Task: estimate the RPA@r²SCAN result for KRhSe2 (R-3m) (remark: doubtful: it includes the strain energy of another functional's geometry).
Answer: energy of formation -0.83 eV per atom

Q: What does MACE-MPA-0+D3(BJ) (machine-learned potential) give for Cu2CdIn2Se5 (Cm)?
A: The energy of formation is -0.43 eV per atom.

Task: estimate the r2SCAN meta-GGA result for In6PAs5 (C222) (+1% biaxial strain in the (100) plane).
Answer: lattice constant a 6.009 Å, lattice constant b 18.40 Å, lattice constant c 6.136 Å, density 5.357 g/cm³, mean distance to the nearest neighbour 2.621 Å and shortest distance from In to its first shell of neighbours 2.585 Å

Task: estimate the HISS result for UBiTe (P4/nmm) (+1% biaxial strain in the (001) plane).
Answer: largest spin moment on one atom 2.780 μB